Computed values

crystal & space group & case & method & remark & electron band mass [m_0] \\
\hline
ScGe2SbTe5 & P3m1 & under biaxial strain of -0.75% in the (0001) plane & GGA-PBE & doubtful & 0.47 \\
ordered Si0.5Ge0.5 & Cm & +2.4% [010] uniaxial strain & LDA & - & 0.28 \\
PbMgSSe & R3m & - & WC & - & 0.52 \\
In3Ga2AlP6 & Cm & +2% [100] uniaxial strain & r²SCAN & - & 0.12 \\